Simulation summary

HSE06 run on BiGe2LiO6 (space group P4/mmm) finished: calculated smallest direct gap = 3.387 eV